tetragonal Cs3Ga2AlTe6 (I4/mcm) by r²SCAN+rVV10 → atomic volume 36.5 Å³/atom